When BaRu2O6 (space group P-31m) is calculated with HSE, the largest atomic moment is 1.54 μB, the magnetisation is 0.00 T and the lead of parallel spins over the best other order is -168 meV per magnetic atom.
We ran r²SCAN on RbCuCl3 (space group C2/c) and found that its largest atomic moment is 0.58 μB, its magnetisation is 0.00 T and its lead of parallel spins over the best other order is -4 meV per magnetic atom.
When K3CuF5 (space group C2/c) is calculated with r²SCAN, the largest atomic moment is 0.73 μB, the magnetisation is 0.00 T and the lead of parallel spins over the best other order is -2.4 meV per magnetic atom.
When LiTi5Sn3 (space group Cmcm) is calculated with GGA-PBE, the largest atomic moment is 0.36 μB, the magnetisation is 0.10 T, the size of the spin polarisation at Fermi level is 9 % and the lead of parallel spins over the best other order is 3.3 meV per magnetic atom.